| crystal | case | functional | remark | net Ru growth per cycle (400 °C) [atoms/nm²] |
|---|---|---|---|---|
| thermal ALD of Ru on Ru(10-15) from Ru(dmpd)2, then O3, then H2 | doses: 10 Pa for 2 s then 100 Pa for 10 s then 100 Pa for 10 s, with 5 s purges, dmpd: 2,4-dimethylpentadienyl | a mean-field microkinetic model on RPBE//rev-vdW-DF2 (worse than guessing on published processes) | this model missed its lab check; every site acts as a step edge in the model; the precursor already loosens a ligand as it lands; the model has no sink for the precursor's carbon, so any that stays limits growth; etching; that may be false, as this functional puts deposition too far uphill; the outcome rests on a by-product's vapour pressure, which is very unsure; etching may be this functional's error | -22000 |